Calculated properties

According to ωB97M-V/SMD//B3LYP-D4, the first intermediate in the aqueous cleavage of the Si-Si bond of Si(OH)-Si at a corner of a ten-atom cage cut from silicon and capped with H, as on a (111) face (a cluster model of silicon) by water (3 further explicit waters, in pure water, associative path; at this point: adduct) has a WBI of the Si–Si bond to the leaving group of 0.46, an IAO charge on the central Si atom of 0.90 e and a net atomic charge of the leaving Si from IAO population analysis of -0.17 e. At the ωB97M-V/SMD//B3LYP-D4 level, the intermediate in the aqueous oxidation of the Si-Si bond of Si(OH)-Si across the dimer of a nine-atom cage cut from Si(100) and capped with H (a cluster model of silicon) by H2O2 (3 further explicit waters, etchant at 1 mol/L, multistep oxidation; at this point: adduct) shows a WBI of the Si–Si bond to the leaving group of 0.88, an IAO charge on the central Si atom of 0.71 e and a net atomic charge of the leaving Si from IAO population analysis of -0.02 e. At the ωB97M-V/SMD//B3LYP-D4 level, the second transition state in the aqueous cleavage of the Si-Si bond of SiH2(OH)-SiH2OH (a cluster model of silicon) by OH⁻ (3 further explicit waters, etchant at 1 mol/L, associative path; at this point: Si-Si breaks) shows a WBI of the Si–Si bond to the leaving group of 0.43, an IAO charge on the central Si atom of 1.21 e and a net atomic charge of the leaving Si from IAO population analysis of 0.32 e. According to ωB97M-V/SMD//B3LYP-D4, the first intermediate in the aqueous cleavage of the Si-Si bond of Si(SiH3)2(OH)-SiH3 (a cluster model of silicon) by HF (1 further explicit water, etchant at 1 mol/L, associative path; at this point: adduct) has a WBI of the Si–Si bond to the leaving group of 0.85, an IAO charge on the central Si atom of 0.72 e, a net atomic charge of the leaving Si from IAO population analysis of 0.20 e and a Si–F Wiberg index for the newly created bond of 0.41. At the ωB97M-V/SMD//B3LYP-D4 level, the second transition state in the aqueous cleavage of the Si-Si bond of Si(SiH3)2(OH)-SiH3 (a cluster model of silicon) by HF2⁻ (2 further explicit waters, etchant at 1 mol/L, associative path; at this point: Si-Si breaks) shows a WBI of the Si–Si bond to the leaving group of 0.06, an IAO charge on the central Si atom of 1.11 e and a net atomic charge of the leaving Si from IAO population analysis of -0.26 e. According to ωB97M-V/SMD//B3LYP-D4, the second transition state in the aqueous cleavage of the Si-Si bond of SiH2(OH)-SiH2F (a cluster model of silicon) by OH⁻ (3 further explicit waters, etchant at 1 mol/L, associative path; at this point: Si-Si breaks) has a WBI of the Si–Si bond to the leaving group of 0.37, an IAO charge on the central Si atom of 1.25 e and a net atomic charge of the leaving Si from IAO population analysis of 0.31 e. According to ωB97M-V/SMD//B3LYP-D4, the second transition state in the aqueous cleavage of the Si-Si bond of SiF3-SiH3 (a cluster model of silicon) by HF (3 further explicit waters, etchant at 1 mol/L, associative path; at this point: Si-O forms, Si-Si breaks and H transfer) has a WBI of the Si–Si bond to the leaving group of 0.17, an IAO charge on the central Si atom of 2.13 e and a net atomic charge of the leaving Si from IAO population analysis of -0.20 e. According to ωB97M-V/SMD//B3LYP-D4, the first intermediate in the aqueous cleavage of the Si-Si bond of Si(OH)3-SiH3 (a cluster model of silicon) by HO2⁻ (keeping its O-O bond) (3 further explicit waters, etchant at 1 mol/L, associative path; at this point: adduct) has a WBI of the Si–Si bond to the leaving group of 0.82, an IAO charge on the central Si atom of 1.53 e and a net atomic charge of the leaving Si from IAO population analysis of 0.25 e. At the ωB97M-V/SMD//B3LYP-D4 level, the intermediate in the aqueous cleavage of the Si-Si bond of Si(OH)2F-SiH3 (a cluster model of silicon) by water (3 further explicit waters, in pure water, associative path; at this point: adduct) shows a WBI of the Si–Si bond to the leaving group of 0.87, an IAO charge on the central Si atom of 1.56 e and a net atomic charge of the leaving Si from IAO population analysis of 0.27 e. At the ωB97M-V/SMD//B3LYP-D4 level, the second intermediate in the aqueous oxidation of the Si-Si bond of SiH(OH)-Si on an edge of a ten-atom cage cut from silicon and capped with H, as on a (100) face (a cluster model of silicon) by H2O2 (3 further explicit waters, etchant at 1 mol/L, multistep oxidation; at this point: adduct) shows a WBI of the Si–Si bond to the leaving group of 0.76, an IAO charge on the central Si atom of 0.86 e and a net atomic charge of the leaving Si from IAO population analysis of -0.05 e. According to ωB97M-V/SMD//B3LYP-D4, the first transition state in the aqueous oxidation of the Si-Si bond of Si(SiH3)2(OH)-SiH3 (a cluster model of silicon) by H2O2 with NH3 (3 further explicit waters, etchant at 1 mol/L, its parts already together, multistep oxidation; at this point: Si-O forms and H transfer) has a WBI of the Si–Si bond to the leaving group of 0.92, an IAO charge on the central Si atom of 0.62 e, a net atomic charge of the leaving Si from IAO population analysis of 0.33 e and a forming-bond Si–O Wiberg index of 0.23. At the ωB97M-V/SMD//B3LYP-D4 level, the intermediate in the aqueous oxidation of the Si-Si bond of Si(BH3⁻)(SiH3)(OH)-SiH3 (a cluster model of silicon with boron) by HO2⁻ (3 further explicit waters, etchant at 1 mol/L, multistep oxidation; at this point: with the bond whole) (remark: continuum solvation is poor at so high a charge) shows a WBI of the Si–Si bond to the leaving group of 0.92, an IAO charge on the central Si atom of 0.62 e and a net atomic charge of the leaving Si from IAO population analysis of 0.40 e.